r2SCAN ΔSCF run on α-stannous oxide in P4/nmm, F–K defect pair (F_O–K_Sn), charge 0, atom: K with 1 F at 2.53 Å and 3 O at 2.59 to 2.64 Å, part of the defect (remark: such values missed their lab check, which had only other elements) finished: K 2p binding energy minus that of potassium substituting for tin in charge state -1 = 0.31 eV, initial-state contribution to the K 2p core-level shift relative to substitutional K on the Sn site in charge state -1 = 0.27 eV, final-state contribution to the K 2p core-level shift relative to K on the Sn site in charge state -1 = 0.04 eV